Formula; Space group; Functional; Result
monoclinic AlTi; C2/m; SG4; density of states within about 0.2 eV of the Fermi energy 1.009 states/eV per atom
tetragonal CdPbAs2; I-42d; optB88-vdW; "elastic constant C44 23.17 GPa; ν (Hill average) 0.321; polycrystalline longitudinal sound velocity 3.207 km/s; isotropic aggregate VS 1.647 km/s; Debye temperature (elastic) 173.9 K"
trigonal TiPt2Se3Te3; P3m1; r2SCAN+rVV10; ΔHf -0.6 eV/atom
trigonal SiSe2; P-3m1; rev-vdW-DF2; "energy at which optical absorption first reaches 10 per micrometre 1.840 eV; optical reflectance for 589 nm light 33.55 %; real refractive index (589 nm) 3.656; optical extinction coefficient at a wavelength of 589 nm 0.574; real refractive index (193 nm) 1.729; optical extinction coefficient at a wavelength of 193 nm 2.828"